formula & method & interfacial energy per unit area (γ_int) [J/m2] \\
\hline
YIn3/4H-SiC(0001) Schottky junction & r2SCAN & 1.33 \\
IrSi on CdSe(000-1) & r2SCAN & 1.58 \\
PtIn2 on AlSb(001) & r2SCAN & 0.23 \\
ZrBi/6H-SiC(000-1) Schottky junction & r2SCAN & 1.48 \\
Dy on ZnTe(110) & r2SCAN & -2.17 \\
YIr2/AlGaN2(0001) Schottky junction & r2SCAN & 1.05 \\
Ti5Si3/Si(111) Schottky junction, with Ge segregated at the interface & r2SCAN & 0.99 \\
WP2 on Si(001) & r2SCAN & 1.35 \\
TaPt2/CdZnTe2(001) Schottky junction & r2SCAN & 1.24 \\
NbAu2/AlGaSb2(110) Schottky junction & r2SCAN & 0.75 \\
PtGa2 on CdS(10-10) & r2SCAN & 0.67 \\
TiNi2Ga/GaAs(100) Schottky junction & r2SCAN & 0.91 \\
TaMoN on AlSb(001) & r2SCAN & 0.31 \\
RhPb2/GaN(000-1) Schottky junction & r2SCAN & 1.61 \\
Zr/BP(001) Schottky junction & r2SCAN & -0.71 \\
Pt3Sn/AlGaN2(000-1) Schottky junction & r2SCAN & 1.31 \\
Mg5Ga2/SiGe(100) Schottky junction & r2SCAN & 0.61 \\
Ti3SiC2/Si(111) Schottky junction & r2SCAN & 0.90 \\
HfSi2/4H-SiC(0001) Schottky junction & r2SCAN & 1.75 \\
TaPd2/N-terminated diamond(110) Schottky junction & r2SCAN & 5.67 \\
RhGe on 6H-SiC(000-1) & r2SCAN & 1.53 \\
MoB/InP(100) Schottky junction & r2SCAN & 1.52 \\
ZrC/α-Ga2O3(0001) Schottky junction & r2SCAN & -2.38 \\
TiSi/Ga2AsSb(001) Schottky junction & r2SCAN & 0.86 \\
YIr on 6H-SiC(0001) & r2SCAN & 1.26 \\
Zr/InGaP2(110) Schottky junction & r2SCAN & -2.04 \\
Rh/InP(110) Schottky junction & r2SCAN & -1.24 \\
LaRh3/GaN(000-1) Schottky junction & r2SCAN & 0.97 \\
Ti5Si3/AlN(10-10) Schottky junction & r2SCAN & 2.02 \\
LaB6/GaN(000-1) Schottky junction & r2SCAN & 2.24 \\
Ti3Pd5/H-terminated diamond(100) Schottky junction & r2SCAN & 1.53 \\
VNi2Ga/GaN(0001) Schottky junction & r2SCAN & 1.61 \\